Simulation summary

Crystal  Space group  System  Theory  Remark  Spacing of the Ru-Ru neighbours stretched most by the load at 5% strain in tension [Å]  Spacing of the Ru-Ru neighbours stretched most by the load at 7.5% strain in tension [Å]  Spacing of the Ru-Ru neighbours stretched most by the load at 10% strain in tension [Å]  Spacing of the Ru-Ru neighbours stretched most by the load at 12.5% strain in tension [Å]  Spacing of the Ru-Ru neighbours stretched most by the load at 15% strain in tension [Å]  Spacing of the Ru-Ru neighbours stretched most by the load at 16.2% strain in tension [Å]
cubic ruthenium  Fm-3m  under uniaxial tension along [221], all other stress components relaxed  r2SCAN  past the first instability in r2SCAN  2.803  2.868  2.933  3.001  3.072  3.108